## CdIn4O8Zn in R3m, neutral vacant zinc site, 56 atoms per supercell, pure elements as reference
r2SCAN+D4 results
ΔE_f: 6.23 eV

## CdZn7O8 in P3m1, neutral O vacancy (site 5 of 8), 64-atom cell, from the pure elements
MACE-MPA-0 (machine-learned potential) results
ΔE_f: 4.33 eV

## Ge4Si5Sn3 in Pm, neutral vacant silicon site (site 5 of 5), 24 atoms per supercell, pure elements as reference
PET-MAD-S 1.6 (machine-learned potential) results
ΔE_f: 1.56 eV

## TaMnCo2 in Fm-3m, neutral Co vacancy, 32-atom cell, from the pure elements
r2SCAN meta-GGA results
ΔE_f: 2.21 eV

## CaPbSr2Te4 in P2/m, neutral oxygen interstitial, 32 atoms per supercell, pure elements as reference
HSE06 hybrid DFT results
remark: doubtful: it includes the strain energy of another functional's geometry
ΔE_f: -1.30 eV

## MnNbPd14 in P4/mmm, neutral vacant palladium site (site 2 of 5), 32 atoms per supercell, pure elements as reference
r2SCAN meta-GGA results
ΔE_f: 1.29 eV

## CoNi7 in P-6m2, neutral Ni vacancy (site 2 of 3), 24-atom cell, Ni-rich
HSE06 hybrid DFT results
remark: doubtful: it includes the strain energy of another functional's geometry
ΔE_f: -0.87 eV

## Al2GeSnSr3 in Imm2, neutral aluminum-on-tin antisite defect, 35 atoms per supercell, pure elements as reference
DFT (PBEsol) results
ΔE_f: 1.21 eV

## Ta2NbRu in Fm-3m, neutral Ta vacancy, 32-atom cell, from the pure elements
SevenNet-l3i5 (machine-learned potential) results
ΔE_f: 2.33 eV

## CaGaLaSi in Amm2, neutral helium interstitial, 28 atoms per supercell, pure elements as reference
r2SCAN meta-GGA results
ΔE_f: 0.97 eV

## Cu3Pd7 in C2/m, neutral vacant palladium site (site 2 of 4), supercell of 30 atoms, under palladium-rich conditions
r2SCAN meta-GGA results
ΔE_f: 1.33 eV

## Cu2Ir7La3 in C2/m, neutral copper-on-lanthanum antisite defect (20-fold site), 36 atoms per supercell, pure elements as reference
r2SCAN+SOC results
remark: doubtful: it includes the strain energy of another functional's geometry
ΔE_f: 5.10 eV